With HISS, we obtain for Ca<sub>2</sub>GaSi (space group Amm2, #38) a density of states within about 0.2 eV of the Fermi level of 0.208 states/eV per atom and a mean Fermi velocity of 6.101 10⁵ m/s.
With PBEsol+SOC, we obtain for Sc<sub>3</sub>MnIn<sub>2</sub> (space group P4/mmm, #123) a density of states within about 0.2 eV of the Fermi level of 0.827 states/eV per atom, a largest spin moment on one atom of 0.991 μB and a largest orbital moment on one atom, in size of 0.009 μB.
Calculations on Y<sub>2</sub>PdNiAl<sub>4</sub> (space group Amm2, #38) with PBEsol yield a density of states within about 0.2 eV of the Fermi level of 0.469 states/eV per atom, a shear modulus (Hill average) of 54.08 GPa, a Young's modulus (Hill average) of 136.8 GPa, a Poisson's ratio (Hill average) of 0.265, a longitudinal speed of sound in a polycrystal of 5.712 km/s and a transverse speed of sound in a polycrystal of 3.228 km/s.
With LAK, we obtain for WSi (space group P2<sub>1</sub>3, #198) a density of states within about 0.2 eV of the Fermi level of 0.526 states/eV per atom.
Calculations on HfZrS<sub>2</sub>Te<sub>2</sub> (space group P-3m1, #164) with r2SCAN+rVV10 yield a density of states within about 0.2 eV of the Fermi level of 0.268 states/eV per atom.
Calculations on Zr<sub>2</sub>SnSe<sub>3</sub>Te<sub>3</sub> (space group P3m1, #156) with PBEsol (remark: doubtful) yield a density of states within about 0.2 eV of the Fermi level of 0.302 states/eV per atom.
With PBEsol, we obtain for Sr2CaCu (space group P4mm) (remark: doubtful) a density of states within about 0.2 eV of the Fermi level of 0.964 states/eV per atom and a mean Fermi velocity of 2.987 10⁵ m/s.
With LDA, we obtain for Ba<sub>2</sub>GaSi (space group Amm2, #38) a density of states within about 0.2 eV of the Fermi level of 0.814 states/eV per atom and a mean Fermi velocity of 2.350 10⁵ m/s.
Calculations on Mg2La2Pd (space group I4/mmm) (on the lattice of Mg2Sc2Pd) with HSE06 (remark: doubtful) yield a density of states within about 0.2 eV of the Fermi level of 0.715 states/eV per atom.
Calculations on WIr2In (space group P4/mmm) with HSE06 yield a density of states within about 0.2 eV of the Fermi level of 0.377 states/eV per atom, a mean Fermi velocity of 8.095 10⁵ m/s, a shear modulus (Hill average) of 124.0 GPa, a Young's modulus (Hill average) of 320.3 GPa, an elastic constant C11 of 509.0 GPa and an elastic constant C12 of 116.6 GPa.
With PBEsol, we obtain for LaMo<sub>2</sub>Ga<sub>2</sub>C (space group P4/mmm, #123) (lattice fixed to that of LaMo<sub>2</sub>Si<sub>2</sub>C) a density of states within about 0.2 eV of the Fermi level of 0.553 states/eV per atom.
With r2SCAN+rVV10, we obtain for Y<sub>2</sub>Pt<sub>6</sub>B (space group Fm-3m, #225) a density of states within about 0.2 eV of the Fermi level of 0.622 states/eV per atom.
Calculations on Ru<sub>5</sub>Ge (space group P2/m, #10) (under uniaxial strain of +2% in the [010] direction) with SOGGA yield a density of states within about 0.2 eV of the Fermi level of 1.042 states/eV per atom, an energy relative to the unstrained cell of 4.207 meV/atom and a uniaxial stress, positive in tension of 5.214 GPa.
With r2SCAN+D3(BJ), we obtain for Zr3SeTe5 (space group P3m1) (+1.6% biaxial strain in the (0001) plane, other dimensions held) a density of states within about 0.2 eV of the Fermi level of 0.167 states/eV per atom, an energy relative to the unstrained cell of 5.029 meV/atom and a mean in-plane stress, positive in tension of 1.578 GPa.
With revTPSS, we obtain for CaAgAl<sub>4</sub> (space group F-43m, #216) (remark: doubtful) a density of states within about 0.2 eV of the Fermi level of 0.676 states/eV per atom.
Calculations on TiNbSnC (space group P-6m2, #187) with PBEsol yield a density of states within about 0.2 eV of the Fermi level of 0.581 states/eV per atom, a shear modulus (Hill average) of 88.01 GPa, a Young's modulus (Hill average) of 224.4 GPa, an elastic constant C11 of 264.1 GPa, an elastic constant C12 of 117.0 GPa and an elastic constant C13 of 112.2 GPa.